Simulation summary

We ran r²SCAN on MgCd2O3 (No. 9) and found that its formation energy is -1.7 eV per atom. When Mn5O9F (No. 1) (absolute temperature 300 K) is calculated with r²SCAN+U+rVV10, the frequency below which heat is carried in 100 nm grains (50%) is 133 cm-1 and the frequency below which heat is carried in 100 nm grains (90%) is 266 cm-1.